First-principles data

With DD-RSH-CAM, we obtain for a substitutional antimony impurity at the selenium site (Sb<sub>Se</sub>) in Ge<sub>4</sub>SeS<sub>3</sub> (P-1) (ordered phase of the alloy) (remark: may be too deep; a less sure level; this method missed its lab check) an ε(+1/0) − E<sub>v</sub> of 0.11 eV and an E<sub>c</sub> − ε(+1/0) of 1.46 eV.
With DD-r2SCAN, we obtain for a nitrogen–niobium defect pair (N<sub>O</sub>–Nb<sub>Zr</sub>) in baddeleyite (ZrO<sub>2</sub>) (most stable configuration of each charge state) (remark: the pair may not be bound; its two charges lie on unlike sites or axes; not checked against measurements) an ε(−1/−2) − E<sub>v</sub> of 5.20 eV, a shift per unit pressure of the (-1/-2) defect level measured from the valence band edge, E<sub>T</sub> − E<sub>V</sub> of 32 meV/GPa and a linear pressure coefficient of E<sub>CBM</sub> − ε(-1/-2) of -30 meV/GPa.
Calculations on a scandium–carbon defect pair (Sc<sub>Si</sub>–C<sub>i</sub>) in 4H-SiC (most stable configuration of each charge state) with HSE06 hybrid DFT (remark: not checked against measurements) yield an ε(0/−1) − E<sub>v</sub> of 2.04 eV, a shift per unit pressure of the (0/-1) defect level measured from the valence band edge, E<sub>T</sub> − E<sub>V</sub> of 1 meV/GPa and a linear pressure coefficient of E<sub>CBM</sub> − ε(0/-1) of 2 meV/GPa.
With G0W0 from r2SCAN + r2SCAN relaxation energies, we obtain for a substitutional cadmium impurity at the calcium site (Cd<sub>Ca</sub>) in fluorite CaF<sub>2</sub> (remark: the host's gap may be too narrow; not converged with the cell's size; not checked against measurements) an ε(0/−2) − E<sub>v</sub> of 9.33 eV.